Computed values

1. magnesium zirconium nitride (Mg2ZrN2) (P-3m1), [0001] axis strained uniaxially by -1%: HSE06 theoretical VBM–CBM gap 0.0 eV
2. Al2SSe2 (Cm), on the lattice of Ga2SSe2: HSEsol theoretical VBM–CBM gap 2.2 eV
3. ordered BaPdTe0.5Se0.5 (C2/m): r2SCAN+SOC (remark: doubtful: the gap is so narrow that the bands may be crossed or inverted) theoretical VBM–CBM gap 0.1 eV
4. SrGeF6 (Fm-3m), (111) biaxial strain, ε = +2.4%: DD-r2SCANH+SOC theoretical VBM–CBM gap 13.4 eV